DFT results

We ran optB86b-vdW on As substituting for O (site 5 of 7) in La2Ti2O7 (space group Cmc21) (7.14% As) (remark: doubtful: the moment doesn't fit the electron count, so bands are partly filled on this k-mesh) and found that its net magnetic moment of the simulation cell (spin only) is 0.501 μB and its largest atomic spin magnetic moment is 0.158 μB.